Computed values

GGA-PBEsol run on Al₆CuTi in Cmmm finished: near-Fermi-level density of states (DOS, window half-width ≈ 0.2 eV) = 0.678 states/eV per atom
GGA-PBEsol run on MoW in P2₁/m finished: near-Fermi-level density of states (DOS, window half-width ≈ 0.2 eV) = 0.541 states/eV per atom, mean magnitude of the group velocity on the Fermi surface = 7.300 10⁵ m/s, direction-averaged ωp = 8.110 eV, orientationally averaged ρλ figure of merit = 6.855 10⁻¹⁶ Ω m², energy relative to the Cmmm phase = 0.73 meV atom⁻¹